Simulation summary

We ran DFT-LDA on ZnCa2O3 (space group Immm) (remark: doubtful: it includes the strain energy of another functional's geometry) and found that its formation energy from the elements is -2.94 eV per atom.